Calculations on the band of the O-H stretch of weakly hydrogen-bonded OH bonded to Si (the lower in wavenumber of 2 such; one mode per cell) at the reacting site before the step Mg-O-H* + Hf(NMe2)4 → Mg-O-Hf(NMe2)3* + HNMe2 (earlier: MgCp2 binds at O-H and loses Cp as CpH, then H2O replaces the grafted group's Cp with OH, releasing CpH) on α-cristobalite SiO2(101) with 4.9 single silanols per nm² (1.6 nm² cell) with DFT-PBEsol (remark: not checked against measurements; other bonds also changed, which the equation doesn't show) yield an infrared intensity (per cell, field normal to the surface) of 0.0 km/mol.